DFT results

1. Mn$_{3}$N$_{2}$ in P6$_{3}$/mmc: DFT (r2SCAN) net magnetization 0.0 μ_B/atom
2. Pb2CdTeO6 in P21/c: DFT (r2SCAN) ΔH$_{f}$ -1.3 eV atom⁻¹